First-principles data

DFT-r2SCAN gives LaCoB4 (space group Pbam) a density of 6.22 g/cm³, an energy above competing phases of 180 meV/atom, a cohesive energy of 5.96 eV/atom and a states at Fermi level of 0.18 per eV per atom.
DFT-r2SCAN gives CoN4NbSr3 (space group P21/c) a density of 5.06 g/cm³, an energy above competing phases of 112 meV/atom and a cohesive energy of 4.91 eV/atom.
DFT-r2SCAN predicts that Nb4Fe5Ge3 (space group Amm2) has a density of 8.51 g/cm³, a cohesive energy of 5.31 eV/atom and a states at Fermi level of 0.691 per eV per atom.
DFT-r2SCAN predicts that CuS2Ti (space group P3m1) has a density of 4.33 g/cm³, an energy above competing phases of 120 meV/atom, a cohesive energy of 4.69 eV/atom and a states at Fermi level of 0.18 per eV per atom.
DFT-r2SCAN gives Cu2O3Zr (space group Cm) a density of 5.30 g/cm³, an energy above competing phases of 118 meV/atom and a cohesive energy of 5.68 eV/atom.
DFT-r2SCAN predicts that O6Re2Ru (space group Pbcn) has a density of 10.17 g/cm³, an energy above competing phases of 83 meV/atom, a cohesive energy of 5.76 eV/atom and a states at Fermi level of 0.34 per eV per atom.
DFT-r2SCAN gives MnNb6Pd (space group Pm-3) a density of 8.67 g/cm³, an energy above competing phases of 48 meV/atom, a cohesive energy of 5.83 eV/atom and a states at Fermi level of 1.22 per eV per atom.
r2SCAN+rVV10 predicts that As3Co2Nb (space group Pnma) has a density of 8.20 g/cm³, an energy above competing phases of 58 meV/atom, a cohesive energy of 4.69 eV/atom and a states at Fermi level of 0.65 per eV per atom.
SCAN gives MoN3Na3 (space group Pc) a density of 3.18 g/cm³.
r2SCAN+rVV10 gives ScCr3As3 (space group P4/nmm) a density of 5.59 g/cm³, an energy above competing phases of 241 meV/atom, a cohesive energy of 3.97 eV/atom and a states at Fermi level of 0.52 per eV per atom.
DFT-r2SCAN gives In2NbRuSn3 (space group Cmce) a density of 8.07 g/cm³, an energy above competing phases of 126 meV/atom, a cohesive energy of 3.95 eV/atom and a states at Fermi level of 0.47 per eV per atom.
r2SCAN+U predicts that CsFe3Mo2O11 (space group P321) has a density of 4.06 g/cm³ and an energy above competing phases of 83 meV/atom.
DFT-r2SCAN gives GaMnPt2 (space group I4/mmm) a density of 14.60 g/cm³, an energy above competing phases of 31 meV/atom, a cohesive energy of 5.06 eV/atom and a states at Fermi level of 0.28 per eV per atom.
DFT-r2SCAN predicts that Cu3CrTe2S2 (space group Cmm2) has a density of 5.19 g/cm³, an energy above competing phases of 116 meV/atom, a cohesive energy of 3.52 eV/atom and a states at Fermi level of 0.27 per eV per atom.
DFT-r2SCAN gives Co3NiSn2 (space group P21/m) a density of 9.43 g/cm³, an energy above competing phases of 248 meV/atom, a cohesive energy of 4.05 eV/atom and a states at Fermi level of 0.47 per eV per atom.
LAK gives Ba4P4Si (space group P42/nmc) a density of 4.06 g/cm³ and an energy above competing phases of 34 meV/atom.